[PBEsol] protactinium tetrachloride (PaCl4), (001)-oriented slab, thickness of about 8 Å, with substitution of the outermost Cl by F: magnetization M = 0.20 μB per atom
[HSE06] CsCrSe2 in R3m: magnetization M = 0.75 μB per atom
[BEEF-vdW] Ba2RhNi in R3m: magnetization M = 0.16 μB per atom
[PBEsol] CoPt5, (110) film, about 8 Å thick ({100} on the underlying cubic axes), with Ni for the outermost Co: magnetization M = 0.40 μB per atom
[r2SCAN] CoPdNi5 in R3m, (11-20)-oriented surface, slab thickness = 3.8 Å: magnetization M = 0.95 μB per atom
[r2SCAN] Pd5Ni4 in Immm: magnetization M = 0.59 μB per atom
[LDA] Zr5Fe4Rh in P4/mmm, (101) surface, 9.3 Å film: magnetization M = 0.37 μB per atom
[r2SCAN] zircon-type TmCrO4: magnetization M = 0.48 μB per atom
[PBEsol] UCoP2 in P4/nmm: magnetization M = 0.31 μB per atom
[r2SCAN] Ir2Co, (110)-oriented slab, ~9 Å thick ({100} of the parent cubic lattice), outermost Co replaced by Ni: magnetization M = 0.27 μB per atom
[GAM] MnPt3 in P6_3/mmc, (0001)-oriented surface, slab thickness = 4.5 Å: magnetization M = 1.26 μB per atom
[mBEEF] ZrMnPt2 in I4/mmm, (100)-oriented surface, slab thickness = 10.0 Å: magnetization M = 1.07 μB per atom
[r2SCAN] HfCrFeAl in F-43m, (110)-oriented surface, slab thickness = 8.6 Å (remark: doubtful): magnetization M = 0.98 μB per atom
[TPSS] MgCd2CuO4 in Cmmm: magnetization M = 0.13 μB per atom
[HISS] Al2V2O7 in C2/c, (001) surface, 4.8 Å film: magnetization M = 0.18 μB per atom
[r2SCAN] Fe2PtPdNi2 in P4/mmm: magnetization M = 1.37 μB per atom
[r2SCAN+rVV10] Ag2CrGaF8 in Cmmm, (010) surface, 11.4 Å film: magnetization M = 0.25 μB per atom
[N12] PdNi4, (100) film, about 7 Å thick ({211} on the underlying cubic axes): magnetization M = 0.56 μB per atom
[PBEsol] Sc3RhCo2 in P4/mmm, (101) surface, 11.8 Å film: magnetization M = 0.11 μB per atom
[HISS] Mg2Ru2Sn, (100)-oriented slab, thickness: approx. 10 Å, indexing: ordered cell, substitution: Cd for outermost Mg (remark: doubtful: the cells may be in different spin or electronic states, so their differences needn't come from the stated change): magnetization M = 0.17 μB per atom
[HISS] KNaSmNbO5 in P4/nmm, (100)-oriented surface, slab thickness = 5.6 Å: magnetization M = 0.56 μB per atom
[HSE06] LiFeSn2O6 in C2/c, (001)-oriented surface, slab thickness = 11.0 Å (remark: not the ground state): magnetization M = 0.50 μB per atom
[PBEsol+SOC] Rh3CoGa4 in P4/mmm: magnetization M = 0.05 μB per atom
[r2SCAN+D3(BJ)-ATM] CaIr2O6 in P-31m, (10-11)-oriented surface, slab thickness = 6.6 Å (remark: doubtful: the cells may be in different spin or electronic states, so their differences needn't come from the stated change): magnetization M = 0.44 μB per atom